An O atom (bonded to 2 In and 1 Ga; 2.86 Å from the defect) at an O vacancy (charge 0; the missing O was bonded to 4 In; nearest metals In at 1.7 Å, In at 2.3 Å, In at 2.6 Å, In at 2.7 Å and Ga at 2.9 Å) in amorphous indium-gallium oxide (3:1 In:Ga) was studied in HSE06 on r²SCAN geometries (remark: such values missed their lab check; a learned potential made the glass; it may ionize in a larger cell), where its electric quadrupole coupling constant C_Q of the O-17 nucleus equals 6.08 MHz.

An O atom (bonded to 1 In and 3 Zn; 3.34 Å from the defect) at an O vacancy (charge 0; the missing O was bonded to 2 In, 1 Ga and 1 Zn; nearest metals In at 1.7 Å, Zn at 1.9 Å, Ga at 2.1 Å, In at 2.7 Å and Zn at 3.7 Å) in amorphous In-Ga-Zn-O (In:Ga:Zn = 2:1:3) was studied in r2SCAN (remark: such values missed their lab check; a learned potential made the glass), where its electric quadrupole coupling constant C_Q of the O-17 nucleus equals 1.59 MHz and its asymmetry η_Q of the quadrupole coupling tensor equals 0.68.

Within LAK on r²SCAN geometries, an O atom (bonded to 3 Ga; 2.77 Å from the defect) at an O vacancy holding one H (charge +1; as H on metal; the missing O was bonded to 1 Ga and 3 Zn; nearest metals Ga at 1.8 Å, Zn at 2.3 Å, Zn at 2.4 Å, Zn at 2.5 Å and Zn at 3.6 Å) in amorphous gallium-zinc oxide (1:2 Ga:Zn) (remark: such values missed their lab check; a learned potential made the glass) is found to have an electric quadrupole coupling constant C_Q of the O-17 nucleus of 5.35 MHz.

An O atom (bonded to 3 In and 1 Zn; 3.03 Å from the defect) at an O vacancy holding one H (charge +1; as H on metal; the missing O was bonded to 2 In and 2 Zn; nearest metals Zn at 1.9 Å, In at 2.2 Å, In at 2.3 Å, Zn at 2.7 Å and In at 3.8 Å) in amorphous indium-zinc oxide (5:1 In:Zn) was studied in r2SCAN (remark: such values missed their lab check; a learned potential made the glass), where its electric quadrupole coupling constant C_Q of the O-17 nucleus equals -1.90 MHz and its asymmetry η_Q of the quadrupole coupling tensor equals 0.65.

Within r2SCAN, an O atom (neighbours In at 2.01 Å (which has 4 O), In at 2.14 Å (5 O), In at 2.24 Å (6 O); 2.52 Å from the defect) at an O vacancy (charge 0; the missing O was bonded to 2 In and 1 Ga; nearest metals In at 1.6 Å, Ga at 1.7 Å, In at 2.2 Å, In at 3.1 Å and Zn at 3.5 Å) in amorphous In-Ga-Zn-O (In:Ga:Zn = 3:1:1) (remark: such values missed their lab check; a learned potential made the glass; the sign means little, as η is near 1) is found to have an electric quadrupole coupling constant C_Q of the O-17 nucleus of -2.97 MHz and an asymmetry η_Q of the quadrupole coupling tensor of 0.99.

Within HSE06 on r²SCAN geometries, an O atom (bonded to 1 In and 2 Ga; 3.63 Å from the defect) (the higher in coupling of 2 such) at an O vacancy (charge 0; the missing O was bonded to 3 Ga; nearest metals Ga at 1.4 Å, Ga at 1.6 Å, Ga at 2.8 Å, Ga at 3.2 Å and Ga at 3.4 Å) in amorphous indium-gallium oxide (1:5 In:Ga) (remark: such values missed their lab check; a learned potential made the glass) is found to have an electric quadrupole coupling constant C_Q of the O-17 nucleus of 5.48 MHz.

An O atom (bonded to 1 In and 2 Zn; 1.96 Å from the defect) at interstitial H (charge -1; as a hydroxyl; nearest metals Zn at 2.5 Å, In at 2.5 Å, Zn at 2.5 Å, In at 2.9 Å and Zn at 3.1 Å) in amorphous indium-zinc oxide (2:1 In:Zn) was studied in LAK on r²SCAN geometries (remark: such values missed their lab check; a learned potential made the glass; it may ionize in a larger cell; metals trap two of the electrons, and in HSE06 such forms are almost never as stable as charge +1), where its electric quadrupole coupling constant C_Q of the O-17 nucleus equals 3.97 MHz.

Within LAK on r²SCAN geometries, an O atom (bonded to 2 Ga and 1 Zn; 2.02 Å from the defect) at interstitial H (charge +1; as a hydroxyl; nearest metals In at 2.6 Å, Zn at 2.7 Å, In at 2.8 Å, In at 2.8 Å and Ga at 2.9 Å) in amorphous In-Ga-Zn-O (In:Ga:Zn = 5:1:6) (remark: such values missed their lab check; a learned potential made the glass) is found to have an electric quadrupole coupling constant C_Q of the O-17 nucleus of 4.17 MHz.

An O atom (bonded to 2 In and 1 Ga; 2.63 Å from the defect) at interstitial H (charge +1; as a hydroxyl; nearest metals Zn at 2.5 Å, Zn at 2.6 Å, In at 2.8 Å, In at 2.8 Å and In at 3.2 Å) in amorphous In-Ga-Zn oxide (In:Ga:Zn = 2:1:2) was studied in HSE06 on r²SCAN geometries (remark: such values missed their lab check; a learned potential made the glass; includes a lasting rearrangement of the glass), where its electric quadrupole coupling constant C_Q of the O-17 nucleus equals 6.15 MHz.

An O atom (bonded to 3 Ga at 1.85 to 2.21 Å) in glassy Ga2O3 (pristine structure from quench run 5) was studied in r²SCAN with semicore states (remark: such values missed their lab check; a learned potential made the glass), where its electric quadrupole coupling constant C_Q of the O-17 nucleus equals 6.82 MHz.

An O atom (bonded to 2 In and 1 Ga; 3.18 Å from the defect) at an O vacancy holding one H (charge +1; as H on metal; the missing O was bonded to 4 In; nearest metals In at 2.0 Å, In at 2.2 Å, In at 2.2 Å, In at 2.3 Å and Ga at 3.3 Å) in amorphous In-Ga-Zn-O (In:Ga:Zn = 3:2:1) was studied in r2SCAN (remark: such values missed their lab check; a learned potential made the glass), where its electric quadrupole coupling constant C_Q of the O-17 nucleus equals 4.85 MHz and its asymmetry η_Q of the quadrupole coupling tensor equals 0.41.

Within r2SCAN, an O atom (bonded to 4 In; 2.76 Å from the defect) at an O vacancy (charge +2; the missing O was bonded to 4 In; nearest metals In at 2.4 Å, In at 2.4 Å, In at 2.4 Å, In at 2.5 Å and In at 3.1 Å) in glassy In2O3 (remark: such values missed their lab check; a learned potential made the glass) is found to have an electric quadrupole coupling constant C_Q of the O-17 nucleus of 3.93 MHz and an asymmetry η_Q of the quadrupole coupling tensor of 0.26.